First-principles data

Crystal, Space group, Case, Theory, Remark, Result
Pt4Ag3Sn, "I4/mmm, no. 139", -, MACE-MPA-0 (machine-learned potential), -, Hill shear modulus 44.08 GPa; Hill-averaged Young's modulus 119.7 GPa; second-order elastic constant C11 187.8 GPa; second-order elastic constant C12 118.1 GPa; second-order elastic constant C13 121.8 GPa; second-order elastic constant C33 167.3 GPa
Pd2Se3, "R-3m, no. 166", -, HSE06 hybrid DFT, doubtful: it includes the strain energy of another functional's geometry, ΔE_f -0.3 eV/atom
V4N3, "R-3m, no. 166", -, PET-MAD-S 1.6 (machine-learned potential), -, volume 9 A^3/atom
CaPb3, "Pm-3m, no. 221", "(001) biaxial strain, ε_∥ = -3%, ε_⊥ = 0", PET-OMat-S (machine-learned potential), -, strain energy per atom 12.89 meV/atom; avg. in-plane stress (+ = tension) -2.442 GPa
Co7Cu, "Fm-3m, no. 225", -, MACE-MPA-0 (machine-learned potential), -, lowest zone-center optical phonon frequency (negative if imaginary) 101.2 cm-1
YFeGa, "P4/nmm, no. 129", -, rMS-RPBEl, -, volume 19 A^3/atom
Fe4PtPdNi2, "Cmmm, no. 65", at a pressure of 10 GPa, PET-OMat-S (machine-learned potential), -, Hill shear modulus 133.6 GPa; Hill-averaged Young's modulus 356.1 GPa; Poisson's ratio ν_H in the Hill approximation 0.333; longitudinal acoustic velocity (polycrystalline average) 6.725 km/s; aggregate shear-wave velocity V_S 3.365 km/s; elastic-constant Debye temperature T_D 500.8 K
Ag2ZnSiTe4, "I-4, no. 82", -, PET-OMat-S+D3(BJ) (machine-learned potential), -, ΔE_f -0.1 eV/atom